ScAlN2 (P3m1), +0.8% biaxial strain in the (0001) plane; PBEsol; elastic stiffness constant C33 147.0 GPa; elastic stiffness constant C44 81.61 GPa; strain energy 0.870 meV/atom; average of the two in-plane principal stresses (tension taken as positive) 1.387 GPa; ν (Hill average) 0.330; polycrystalline longitudinal sound velocity 8.281 km/s
zircon-type scandium arsenate; PBEsol; elastic stiffness constant C33 360.6 GPa; elastic stiffness constant C44 82.14 GPa; ν (Hill average) 0.300; polycrystalline longitudinal sound velocity 7.584 km/s; speed of sound (shear waves, polycrystal) 4.051 km/s; Debye temperature derived from elastic moduli 595.1 K